Within GGA-PBEsol, 2-atom copper cluster on the (111) surface of aluminum (lowest-energy isomer identified, without surface reaction) (remark: the same calculation in r2SCAN+rVV10 missed its lab check) is found to have a binding energy per atom against isolated adatoms (positive if bound) of 0.22 eV, an energy to detach one atom as an isolated adatom of 0.45 eV, an energy per atom relative to the bulk metal of 0.70 eV and a binding energy per atom against free atoms (positive if bound) of 3.38 eV.

Ru_3/hydroxylated α-Al2O3(0001) with 15.3 μ-OH per nm² (lowest-energy isomer identified, without surface reaction) was studied in GGA-PBEsol (remark: the same calculation in r2SCAN+rVV10 missed its lab check; rests on an intact structure that is metastable against reacting with the surface), where its binding energy per atom against isolated adatoms (positive if bound) equals 2.54 eV and its energy to detach one atom as an isolated adatom equals 3.47 eV.

Within r2SCAN+rVV10, an adsorbed W5 cluster on the basal plane of monolayer 1T-PtSe2 (lowest-energy isomer identified, without surface reaction) (remark: this method missed its lab check; includes a reaction with the surface; rests on an intact structure that is metastable against reacting with the surface) is found to have a binding energy per atom against isolated adatoms (positive if bound) of -1.60 eV and an energy to detach one atom as an isolated adatom of -0.49 eV.

Within GGA-PBEsol, Ti2 cluster adsorbed on clean MgO(100) (lowest-energy isomer identified, without surface reaction) (remark: the same calculation in r2SCAN+rVV10 missed its lab check) is found to have a binding energy per atom against isolated adatoms (positive if bound) of 1.04 eV, an energy to detach one atom as an isolated adatom of 2.09 eV, an energy per atom relative to the bulk metal of 2.85 eV and a binding energy per atom against free atoms (positive if bound) of 2.97 eV.

Within RPBE, 3-atom iron cluster on the (110) surface of tungsten (lowest-energy isomer identified, without surface reaction) (remark: the same calculation in r2SCAN+rVV10 missed its lab check) is found to have a binding energy per atom against isolated adatoms (positive if bound) of 0.10 eV, an energy to detach one atom as an isolated adatom of 0.17 eV, an energy per atom relative to the bulk metal of 0.13 eV and a binding energy per atom against free atoms (positive if bound) of 4.14 eV.

Within r2SCAN+rVV10, Ni_5 cluster on bare TaN(100) with a distorted cubic structure of the substrate (lowest-energy isomer identified, without surface reaction) (remark: this method missed its lab check; the slab's magnetism may be an artefact; a soft, vacancy-free slab, unlike the real crystal) is found to have a binding energy per atom against isolated adatoms (positive if bound) of 0.69 eV, an energy to detach one atom as an isolated adatom of 0.95 eV, an energy per atom relative to the bulk metal of 0.99 eV, a binding energy per atom against free atoms (positive if bound) of 3.85 eV and an energy to split into adsorbed clusters of 3 and 2 atoms of 0.70 eV.

adsorbed Ni cluster of size n = 6 on an isolated MoS2 monolayer with a 1/16 fraction of S vacancies in its top S plane (lowest-energy isomer identified, without surface reaction) was studied in r2SCAN+rVV10 (remark: this method missed its lab check; each separated part has a vacancy of its own), where its binding energy per atom against isolated adatoms (positive if bound) equals -0.53 eV, its energy to split into adsorbed clusters of 4 and 2 atoms equals -0.16 eV and its energy to split into adsorbed clusters of 3 and 3 atoms equals -0.98 eV.

a 6-atom Ni cluster on bare β-Mo2N(001) (lowest form found, unreacted with the surface) was studied in RPBE (remark: the same calculation in r2SCAN+rVV10 missed its lab check), where its binding energy per atom against isolated adatoms (positive if bound) equals 0.10 eV, its energy to detach one atom as an isolated adatom equals 0.02 eV, its energy per atom relative to the bulk metal equals 0.51 eV, its binding energy per atom against free atoms (positive if bound) equals 3.62 eV and its energy to split into adsorbed clusters of 4 and 2 atoms equals 0.34 eV.

Al_6 on bare Si(100)-p(2×2) featuring buckled surface dimers, no passivation (lowest-energy isomer identified, without surface reaction) was studied in rev-vdW-DF2 (remark: the same calculation in r2SCAN+rVV10 missed its lab check; the flat form isn't level), where its binding energy per atom against isolated adatoms (positive if bound) equals 0.48 eV, its energy to detach one atom as an isolated adatom equals 0.03 eV, its energy per atom relative to the bulk metal equals -0.08 eV, its binding energy per atom against free atoms (positive if bound) equals 3.42 eV, its energy to split into adsorbed clusters of 4 and 2 atoms equals 0.28 eV and its energy to split into adsorbed clusters of 3 and 3 atoms equals -0.31 eV.

a 4-atom Cu cluster on TiN(111), with a full layer of O in the places of the next N, and H on one O in three (lowest-energy isomer identified, without surface reaction) was studied in r2SCAN+rVV10 (remark: this method missed its lab check; the intact adatom is only metastable; an idealized termination), where its binding energy per atom against isolated adatoms (positive if bound) equals 1.15 eV and its energy to detach one atom as an isolated adatom equals 1.34 eV.

6-atom silver cluster on the (0001) surface of ruthenium (lowest-energy isomer identified, without surface reaction) was studied in RPBE (remark: the same calculation in r2SCAN+rVV10 missed its lab check), where its binding energy per atom against isolated adatoms (positive if bound) equals 0.05 eV, its energy to detach one atom as an isolated adatom equals 0.10 eV, its energy per atom relative to the bulk metal equals -0.18 eV, its binding energy per atom against free atoms (positive if bound) equals 2.20 eV, its energy to split into adsorbed clusters of 4 and 2 atoms equals 0.16 eV and its energy to split into adsorbed clusters of 3 and 3 atoms equals 0.14 eV.

Within r2SCAN+rVV10, Rh_2 cluster on 1L-WS2 (lowest-energy isomer identified, without surface reaction) (remark: this method missed its lab check) is found to have a binding energy per atom against isolated adatoms (positive if bound) of 0.35 eV, an energy to detach one atom as an isolated adatom of 0.69 eV, an energy per atom relative to the bulk metal of 2.77 eV and a binding energy per atom against free atoms (positive if bound) of 3.02 eV.

Within rev-vdW-DF2, Cu_6 adsorbed on Cl-covered α-cristobalite SiO2(101) (4.9 Cl/nm²) (lowest-energy isomer identified, without surface reaction) (remark: the same calculation in r2SCAN+rVV10 missed its lab check) is found to have a binding energy per atom against isolated adatoms (positive if bound) of 1.80 eV, an energy per atom relative to the bulk metal of 1.62 eV, a binding energy per atom against free atoms (positive if bound) of 1.98 eV and an energy to split into adsorbed clusters of 3 and 3 atoms of 2.94 eV.

6-atom ruthenium cluster on the (110) surface of tantalum (lowest-energy isomer identified, without surface reaction) was studied in RPBE (remark: the same calculation in r2SCAN+rVV10 missed its lab check), where its binding energy per atom against isolated adatoms (positive if bound) equals -0.15 eV, its energy to detach one atom as an isolated adatom equals -0.13 eV, its energy per atom relative to the bulk metal equals -0.28 eV, its binding energy per atom against free atoms (positive if bound) equals 6.25 eV, its energy to split into adsorbed clusters of 4 and 2 atoms equals -0.08 eV and its energy to split into adsorbed clusters of 3 and 3 atoms equals -0.03 eV.

Within rev-vdW-DF2, Ta_2 on bare Ge(100)-p(2×2) featuring buckled surface dimers, no passivation (putative global minimum, including any reaction with the surface) (remark: the same calculation in r2SCAN+rVV10 missed its lab check; may include a change of the surface itself; it reacts with the surface, and a lower structure may well be missing) is found to have a binding energy per atom against isolated adatoms (positive if bound) of 0.34 eV, an energy per atom relative to the bulk metal of 1.30 eV and a binding energy per atom against free atoms (positive if bound) of 6.96 eV.

Ru_5 supported on single-layer h-BN (lowest-energy isomer identified, without surface reaction) was studied in rev-vdW-DF2 (remark: the same calculation in r2SCAN+rVV10 missed its lab check), where its binding energy per atom against isolated adatoms (positive if bound) equals 2.78 eV, its energy to detach one atom as an isolated adatom equals 4.64 eV, its energy per atom relative to the bulk metal equals 3.19 eV, its binding energy per atom against free atoms (positive if bound) equals 3.97 eV and its energy to split into adsorbed clusters of 3 and 2 atoms equals 5.67 eV.

the m-HfO2(-111)-supported Sb_6 cluster (bare support) (lowest-energy isomer identified, without surface reaction) was studied in GGA-PBEsol (remark: the same calculation in r2SCAN+rVV10 missed its lab check; a larger cell may hold a lower, longer shape), where its binding energy per atom against isolated adatoms (positive if bound) equals 1.52 eV, its energy to detach one atom as an isolated adatom equals 2.19 eV, its binding energy per atom against free atoms (positive if bound) equals 2.79 eV, its energy to split into adsorbed clusters of 4 and 2 atoms equals 1.04 eV and its energy to split into adsorbed clusters of 3 and 3 atoms equals 1.14 eV.

Ti_4 cluster on 1L-WSe2 (lowest-energy isomer identified, without surface reaction) was studied in rev-vdW-DF2 (remark: the same calculation in r2SCAN+rVV10 missed its lab check), where its binding energy per atom against isolated adatoms (positive if bound) equals 1.54 eV, its energy per atom relative to the bulk metal equals 2.07 eV, its binding energy per atom against free atoms (positive if bound) equals 3.31 eV and its energy to split into adsorbed clusters of 2 and 2 atoms equals 3.54 eV.

a 3-atom Mo cluster on Mo(110) (lowest form found, unreacted with the surface) was studied in r2SCAN+rVV10 (remark: this method missed its lab check), where its binding energy per atom against isolated adatoms (positive if bound) equals 0.27 eV, its energy to detach one atom as an isolated adatom equals 0.43 eV, its energy per atom relative to the bulk metal equals 0.87 eV and its binding energy per atom against free atoms (positive if bound) equals 5.12 eV.

Within GGA-PBEsol, the α-MoO3(010)-supported Ir_4 cluster (bare support) (lowest-energy isomer identified, without surface reaction) (remark: the same calculation in r2SCAN+rVV10 missed its lab check; rests on an intact structure that is metastable against reacting with the surface) is found to have a binding energy per atom against isolated adatoms (positive if bound) of 0.63 eV, an energy to detach one atom as an isolated adatom of 0.99 eV, an energy per atom relative to the bulk metal of 2.66 eV, a binding energy per atom against free atoms (positive if bound) of 5.72 eV and an energy to split into adsorbed clusters of 2 and 2 atoms of 0.79 eV.

a 2-atom Ni cluster on Co(0001) (lowest form found, unreacted with the surface) was studied in RPBE (remark: the same calculation in r2SCAN+rVV10 missed its lab check), where its binding energy per atom against isolated adatoms (positive if bound) equals 0.14 eV, its energy to detach one atom as an isolated adatom equals 0.28 eV, its energy per atom relative to the bulk metal equals 0.72 eV and its binding energy per atom against free atoms (positive if bound) equals 3.42 eV.

a 5-atom rhodium cluster on the bare (110) surface of rutile TiO2 (lowest-energy isomer identified, without surface reaction) was studied in rev-vdW-DF2 (remark: the same calculation in r2SCAN+rVV10 missed its lab check; depends on the slab's thickness), where its binding energy per atom against isolated adatoms (positive if bound) equals 1.31 eV, its energy to detach one atom as an isolated adatom equals 2.07 eV, its energy per atom relative to the bulk metal equals 1.96 eV, its binding energy per atom against free atoms (positive if bound) equals 4.15 eV and its energy to split into adsorbed clusters of 3 and 2 atoms equals 2.60 eV.

Within GGA-PBEsol, a 4-atom Pd cluster on graphene (lowest form found, unreacted with the surface) (remark: the same calculation in r2SCAN+rVV10 missed its lab check) is found to have a binding energy per atom against isolated adatoms (positive if bound) of 0.80 eV, an energy to detach one atom as an isolated adatom of 1.64 eV, an energy per atom relative to the bulk metal of 2.10 eV, a binding energy per atom against free atoms (positive if bound) of 2.34 eV and an energy to split into adsorbed clusters of 2 and 2 atoms of 1.92 eV.

4-atom tungsten cluster on the (111) surface of platinum (lowest-energy isomer identified, without surface reaction) was studied in GGA-PBEsol (remark: the same calculation in r2SCAN+rVV10 missed its lab check), where its binding energy per atom against isolated adatoms (positive if bound) equals 0.52 eV, its energy to detach one atom as an isolated adatom equals 0.86 eV, its energy per atom relative to the bulk metal equals 1.56 eV, its binding energy per atom against free atoms (positive if bound) equals 7.58 eV and its energy to split into adsorbed clusters of 2 and 2 atoms equals 2.27 eV.

6-atom manganese cluster on the (111) surface of copper (lowest-energy isomer identified, without surface reaction) was studied in GGA-PBEsol (remark: the same calculation in r2SCAN+rVV10 missed its lab check), where its binding energy per atom against isolated adatoms (positive if bound) equals 0.45 eV, its energy to detach one atom as an isolated adatom equals 0.69 eV, its binding energy per atom against free atoms (positive if bound) equals 3.30 eV, its energy to split into adsorbed clusters of 4 and 2 atoms equals 1.30 eV and its energy to split into adsorbed clusters of 3 and 3 atoms equals 1.22 eV.

Within GGA-PBEsol, a 5-atom W cluster on bare β-Si3N4(0001) (lowest-energy isomer identified, without surface reaction) (remark: the same calculation in r2SCAN+rVV10 missed its lab check; an atom lies within the surface; the surface is metastable, as it has a lower form; the flat form isn't level) is found to have a binding energy per atom against isolated adatoms (positive if bound) of -0.03 eV, an energy to detach one atom as an isolated adatom of -0.36 eV, an energy per atom relative to the bulk metal of 1.76 eV and a binding energy per atom against free atoms (positive if bound) of 7.39 eV.

Sn2 cluster adsorbed on clean GaN(10-10) (lowest-energy isomer identified, without surface reaction) was studied in GGA-PBEsol (remark: the same calculation in r2SCAN+rVV10 missed its lab check), where its binding energy per atom against isolated adatoms (positive if bound) equals 0.40 eV and its energy to detach one atom as an isolated adatom equals 0.79 eV.

Within RPBE, Au_5 on clean tetragonal W2N(001) (β-Mo2N structure) (lowest-energy isomer identified, without surface reaction) (remark: the same calculation in r2SCAN+rVV10 missed its lab check; the surface is metastable, as it has a lower form) is found to have a binding energy per atom against isolated adatoms (positive if bound) of -0.09 eV, an energy per atom relative to the bulk metal of -0.57 eV, a binding energy per atom against free atoms (positive if bound) of 3.02 eV and an energy to split into adsorbed clusters of 3 and 2 atoms of 1.24 eV.